compound & space group & system & functional & result & observed \\
\hline
Y$_{2}$Si$_{3}$N$_{4}$O$_{3}$ melilite & - & - & GGA-PBE & lattice constant a 7.639 Å; lattice constant c 4.940 Å; density 4.218 g/cm³; mean distance to the nearest neighbour 1.804 Å & a = 7.597, c = 4.908 Å (melilite (akermanite type)) \\
AlGaScN$_{3}$ & #156 & - & GGA-PBEsol & lattice constant a 3.225 Å; lattice constant c 7.992 Å; density 4.237 g/cm³; mean distance to the nearest neighbour 1.949 Å & - \\
LaYCl$_{6}$ & #174 & (0001) plane strained biaxially by +3% & r2SCAN meta-GGA & lattice constant a 7.687 Å; lattice constant c 4.085 Å; density 3.499 g/cm³; mean distance to the nearest neighbour 2.846 Å; shortest distance from Cl to its first shell of neighbours 2.801 Å; longest distance from Cl to its first shell of neighbours 3.494 Å & - \\
rock-salt SrTe & Fm-3m & - & GGA-PBEsol & lattice constant a 6.607 Å; density 4.957 g/cm³; mean distance to the nearest neighbour 3.303 Å; shortest distance from Te to its first shell of neighbours 3.303 Å; longest distance from Te to its first shell of neighbours 3.303 Å & a = 6.65 Å (rock salt), density = 4.83 g/cm³ (rock-salt) \\
MnNi & #166 & (0001) plane strained biaxially by +1.5% & DFT-LDA & lattice constant a 2.436 Å; lattice constant c 11.95 Å; density 9.220 g/cm³; mean distance to the nearest neighbour 2.436 Å; shortest distance from Mn to its first shell of neighbours 2.436 Å; longest distance from Mn to its first shell of neighbours 2.438 Å & - \\
cadmium metastannate & #12 & - & GGA-PBEsol & lattice constant a 13.93 Å; lattice constant b 3.290 Å; lattice constant c 6.318 Å; density 6.637 g/cm³; mean distance to the nearest neighbour 2.050 Å; β of the conventional cell 105.3 ° & CdSnO3 (perovskite type, Pnma): density = 7.615 g/cm³ (X-ray cell volume) \\
rocksalt barium monoselenide & #225 & uniaxial strain ε = +3.6% along [111] & GGA-PBEsol & lattice constant a 6.579 Å; density 5.053 g/cm³; mean distance to the nearest neighbour 3.289 Å; shortest distance from Ba to its first shell of neighbours 3.289 Å; longest distance from Ba to its first shell of neighbours 3.289 Å; mean transverse strain -1.142 % & unstrained BaSe (cubic, Fm-3m): a = 6.6 Å (298 K), density = 5.02 g/cm³ (298 K) \\
InAl5Sb6 & C222 & +2.4% uniaxial strain along [100] & GGA-PBEsol & lattice constant a 6.374 Å; lattice constant b 18.52 Å; lattice constant c 6.177 Å; density 4.466 g/cm³; mean distance to the nearest neighbour 2.690 Å; shortest distance from Al to its first shell of neighbours 2.675 Å & - \\
ordered AlP$_{0.75}$Sb$_{0.25}$ & #160 & uniaxial strain ε = -2% along [0001] & GGA-PBE & lattice constant a 4.030 Å; lattice constant c 38.72 Å; density 2.950 g/cm³; mean distance to the nearest neighbour 2.396 Å; shortest distance from Al to its first shell of neighbours 2.356 Å; longest distance from Al to its first shell of neighbours 2.641 Å & - \\
AlGaSe$_{3}$ & #12 & - & GGA-PBE & lattice constant a 16.45 Å; lattice constant b 3.853 Å; lattice constant c 7.461 Å; density 4.807 g/cm³; mean distance to the nearest neighbour 2.467 Å; β of the conventional cell 102.8 ° & - \\
ordered W$_{0.25}$Mo$_{0.75}$N & #2 & - & r2SCAN meta-GGA & lattice constant a 2.846 Å; lattice constant b 4.943 Å; lattice constant c 6.356 Å; density 10.95 g/cm³; mean distance to the nearest neighbour 2.157 Å & - \\
CuInO & #95 & P = 4.5 GPa & r2SCAN meta-GGA & lattice constant a 4.715 Å; lattice constant c 9.100 Å; density 6.381 g/cm³; mean distance to the nearest neighbour 1.973 Å; shortest distance from Cu to its first shell of neighbours 1.820 Å; longest distance from Cu to its first shell of neighbours 1.820 Å & - \\
Cr2O3 & R-3c & +0.75% uniaxial strain along [11-20] & GGA-PBEsol & lattice constant a 4.845 Å; lattice constant c 13.69 Å; density 5.417 g/cm³; mean distance to the nearest neighbour 1.939 Å; shortest distance from O to its first shell of neighbours 1.939 Å; longest distance from O to its first shell of neighbours 1.999 Å & unstrained Cr2O3 (R-3c): a = 4.961, c = 13.599 Å, density = 5.21 g/cm³ (specific gravity) \\
titania & #154 & - & r2SCAN meta-GGA & lattice constant a 5.720 Å; lattice constant c 6.285 Å; density 2.234 g/cm³; mean distance to the nearest neighbour 1.812 Å; shortest distance from Ti to its first shell of neighbours 1.812 Å; longest distance from Ti to its first shell of neighbours 1.812 Å & TiO2 (phase not stated): density = 4.17 g/cm³ \\
In$_3$GaAlP$_5$ & Imm2, #44 & - & r2SCAN meta-GGA & lattice constant a 4.041 Å; lattice constant b 4.041 Å; lattice constant c 28.71 Å; density 4.222 g/cm³; mean distance to the nearest neighbour 2.451 Å; shortest distance from P to its first shell of neighbours 2.393 Å & - \\
GaAlP2 & P3m1 & -0.8% uniaxial strain along [0001] & GGA-PBE & lattice constant a 3.891 Å; lattice constant c 6.331 Å; density 3.174 g/cm³; mean distance to the nearest neighbour 2.378 Å; shortest distance from P to its first shell of neighbours 2.376 Å; longest distance from P to its first shell of neighbours 2.383 Å & - \\
AlFeLa$_{2}$O$_{6}$ & #148 & (0001) plane strained biaxially by -1.6% & GGA-PBEsol & lattice constant a 5.277 Å; lattice constant c 13.15 Å; density 7.170 g/cm³; mean distance to the nearest neighbour 1.994 Å; shortest distance from Al to its first shell of neighbours 1.871 Å; longest distance from Al to its first shell of neighbours 1.871 Å & - \\
In$_{5}$AgTe$_{8}$ & #5 & - & GGA-PBEsol & lattice constant a 8.785 Å; lattice constant b 12.37 Å; lattice constant c 8.802 Å; density 5.910 g/cm³; mean distance to the nearest neighbour 2.780 Å; β of the conventional cell 90.21 ° & - \\
ordered Ga$_{0.5}$Al$_{0.5}$Sb & #156 & uniaxial strain ε = +1.5% along [11$\bar{2}$0] & GGA-PBEsol & lattice constant a 4.328 Å; lattice constant c 21.36 Å; density 4.845 g/cm³; mean distance to the nearest neighbour 2.656 Å; shortest distance from Al to its first shell of neighbours 2.658 Å; longest distance from Al to its first shell of neighbours 2.682 Å & - \\
ZnCd$_{2}$MgO$_{4}$ & #156 & - & GGA-PBEsol & lattice constant a 3.396 Å; lattice constant c 11.21 Å; density 5.612 g/cm³; mean distance to the nearest neighbour 2.041 Å; shortest distance from O to its first shell of neighbours 1.945 Å; longest distance from O to its first shell of neighbours 2.206 Å & - \\
TiSi$_{2}$O$_{6}$ & #21 & - & GGA-PBE & lattice constant a 5.200 Å; lattice constant b 9.514 Å; lattice constant c 5.874 Å; density 2.286 g/cm³; mean distance to the nearest neighbour 1.658 Å; shortest distance from O to its first shell of neighbours 1.634 Å & - \\
MoW$_{2}$TaSe$_{8}$ & #25 & (010) plane strained biaxially by -1% & PBE+D3(BJ) & lattice constant a 3.285 Å; lattice constant b 12.70 Å; lattice constant c 5.695 Å; density 8.918 g/cm³; mean distance to the nearest neighbour 2.537 Å; shortest distance from Mo to its first shell of neighbours 2.530 Å & - \\
wurtzite zinc(II) sulfide & - & - & GGA-PBEsol & lattice constant a 3.782 Å; lattice constant c 6.208 Å; density 4.208 g/cm³; mean distance to the nearest neighbour 2.319 Å & a = 3.84, c = 6.28 Å (wurtzite), density = 4.09 g/cm³ (wurtzite 2H, X-ray density) \\
Nb$_{5}$TaN$_{6}$ & #174 & - & r2SCAN meta-GGA & lattice constant a 5.224 Å; lattice constant c 5.813 Å; density 8.818 g/cm³; mean distance to the nearest neighbour 2.086 Å & - \\